Task: estimate the r2SCAN result for a (11-20) film of PdAu (about 7 Å thick ({110} on the underlying cubic axes)) (remark: doubtful).
Answer: density of states within about 0.2 eV of the Fermi level 0.647 states/eV per atom

Q: What does PBE+D3(BJ) give for a sheet of Janus PtSSe (space group #156) (3 layers thick) (remark: doubtful)?
A: The density of states within about 0.2 eV of the Fermi level is 0.148 states/eV per atom.